According to DFT-LDA, polar orthorhombic ZrO<sub>2</sub> (space group 29) with cation-site Co at 3.12% and compensating O vacancies on 1.56% of the O sublattice (fully relaxed, single Zr<sub>31</sub>CoO<sub>63</sub> SQS) (remark: not checked against measurements; the gap is narrow, which makes responses unsure) has a Hill bulk modulus, B<sub>H</sub> of 211 GPa and a G<sub>H</sub> of 101 GPa. At the B3LYP-D4/C-PCM with no outer waters level, aqueous [Ga(C3H2O4)(OH)(H2O)3] (octahedral, singlet, ligand bound by 2 carboxyl O; ligand, in any protonation state: malonate) shows a r(Ga–O_carboxyl) of 1.950 Å, a bond distance between gallium and the hydroxyl oxygen of 1.859 Å, a minimum Ga–O(H2O) bond distance of 2.099 Å and a maximum Ga–O distance to coordinated water of 2.115 Å. According to LAK + Landauer transport, substitutional C on Si sites at the (011) twin boundary in C54 TiSi<sub>2</sub> (3.53 solute atoms per square nanometre, a-axis shortest, c-axis longest) (remark: the same calculation in r2SCAN missed its lab check on pure metals' clean boundaries) has a ΔRA relative to the clean boundary of 0.173 fΩ m², an area-normalized resistance of 0.983 fΩ m², a mean electron reflection probability of 37.7 % and a Landauer G/A of 0.3838 ×10¹⁵ S/m². According to r2SCAN with spin–orbit coupling, Al1 Mg3 Pt2 in Fd-3m, cubic (r2SCAN-optimized geometry) has a ρ₀λ product (constant mean free path approximation) of 19.4 ×10⁻¹⁶ Ω m². According to ωB97M-V//ωB97X-D3(BJ), the unimolecular decomposition of the isolated SeO(OH)<sub>2</sub> cation to SeO(OH) + OH⁺ (remark: not checked against measurements) has a dissociation energy (T = 0 K) of 5.33 eV. According to ωB97M-V//PBE0-D3(BJ), the gas-phase reaction AlH3(NMe3) → AlH(NMe3) + H2 (remark: not checked against measurements) has a one-step enthalpy of the transition state relative to the reactants at 298 K of 274.1 kJ/mol, an activation Gibbs energy ΔG‡ at 298 K and 1 bar for a single step of 270 kJ/mol, an activation Gibbs energy ΔG‡ at 500 K and 1 bar for a single step of 268 kJ/mol and an activation Gibbs energy ΔG‡ at 700 K and 1 bar for a single step of 265 kJ/mol. At the ωB97M-V//PBE0-D3(BJ) level, the gas-phase reaction Ga(tBu)3 + NH3 → Ga(tBu)2(NH2) + isobutane (remark: not checked against measurements; the barrier from the reactants' complex may be much higher) shows a ΔH^‡ at 298 K for one step, referenced to isolated reactants of 63.5 kJ/mol, a one-step free-energy barrier at T = 298 K and p = 1 bar, measured from the isolated reactants of 109 kJ/mol, a one-step free-energy barrier at T = 500 K and p = 1 bar, measured from the isolated reactants of 140 kJ/mol and a one-step free-energy barrier at T = 700 K and p = 1 bar, measured from the isolated reactants of 170 kJ/mol. According to harmonic transition-state theory on RPBE//rev-vdW-DF2, the reaction Rh(cod)(Cp)* + O* → Rh(cod)* + cyclo[CH(O)CHCHCHCH]* on Rh(111) (cod: 1,5-cyclooctadiene) (remark: only an estimate, as no saddle converged) has a log₁₀(k<sub>1</sub>/s⁻¹), forward step, per site with θ = 1 for each adsorbed reactant, T = 200 °C of 5.2, a log₁₀(k<sub>1</sub>/s⁻¹), forward step, per site with θ = 1 for each adsorbed reactant, T = 300 °C of 6.6, a log₁₀(k<sub>1</sub>/s⁻¹), forward step, per site with θ = 1 for each adsorbed reactant, T = 400 °C of 7.5 and a log10 of the reverse rate constant in s⁻¹ at 300 °C, per site at unit coverages of 2.7. At the HSE06 on r2SCAN+rVV10 geometries level, ZnO:Mg (16.7 cat%), layered hexagonal structure with the layers fixed flat (in-plane lattice fixed to that of wurtzite (0001) at -3% biaxial strain, one Zn<sub>40</sub>Mg<sub>8</sub>O<sub>48</sub> special quasirandom structure) (remark: not checked against measurements) shows a top of the valence band relative to that in the wurtzite film after aligning at the anion sites of 0.04 eV and a conduction-band minimum (CBM) position vs. that of the WZ film, with energies lined up at the anions of -0.14 eV. According to RPBE//rev-vdW-DF2, CH<sub>3</sub>CCH<sub>2</sub>* ⟶ CH<sub>2</sub>CCH<sub>2</sub>* + H* at the Ni-terminated (100) facet of δ-phase Ni<sub>2</sub>Si (lattice constants b < a < c) has an E<sub>TS</sub> − E<sub>IS</sub>, with the adsorbed reactant as initial state of 0.98 eV. At the transition-state theory on RPBE with PBEsol's prefactor level, a single Cu adatom at an A step (with a square microfacet) of Ru(0001) (remark: the same calculation in r2SCAN+rVV10 missed its lab check on barriers; only a scale, as the barrier is under 3 kT) shows a single-path rate of terrace migration by hopping at 100 °C of 1e+11 s⁻¹, a single-path rate of terrace migration by hopping at 250 °C of 2.5e+11 s⁻¹ and a single-path rate of terrace migration by hopping at 400 °C of 3.9e+11 s⁻¹. According to PBEsol (partly with r2SCAN force constants) + T-matrix and Boltzmann transport, Er on Ga's site in ZnInGaO4 in R3m (ordered model, neutral, averaged over directions) (remark: the same calculation in r2SCAN missed its lab check; the real, disordered material conducts heat much less well) has a lattice contribution to the thermal conductivity at 300 K with 1 × 10¹⁷ defects per cm³ of 23.2 W/mK, a κ<sub>ph</sub> (T = 300 K, n<sub>def</sub> = 1 × 10¹⁸ cm⁻³) of 23.1 W/mK, a 300 K lattice thermal conductivity at a defect density of 1E19 cm-3 of 22.5 W/mK, a phonon thermal conductivity at 300 K and a defect density of 1 × 10²⁰ cm⁻³ of 19.1 W/mK and a lattice thermal conductivity at 300 K for a defect concentration of 1 × 10²¹ cm⁻³ of 11.8 W/mK.